Computed values

| Formula | Symmetry | Functional | Elastic shear modulus [GPa] | Elastic modulus [GPa] | Poisson's ratio (μ) | Crystal density [g/cm^3] | Bulk modulus B [GPa] | A^U |
|---|---|---|---|---|---|---|---|---|
| Sr6As3N | P21/c | r2SCAN+rVV10 | 20.7 | 53.5 | 0.29 | 4.18 | 42.3 | 0.47 |
| Ti<sub>3</sub>W | P2<sub>1</sub>/m | r2SCAN | 47.1 | 127 | 0.35 | 8.09 | 137 | 0.70 |
| CsLi(NH<sub>2</sub>)<sub>2</sub> | P6<sub>2</sub>22 | r2SCAN | 9.5 | 24.6 | 0.30 | 2.98 | 19.8 | 0.49 |
| CuAu<sub>2</sub>Zn<sub>3</sub> | Cmmm | r2SCAN | 29.5 | 82.5 | 0.40 | 12.4 | 134 | 4.4 |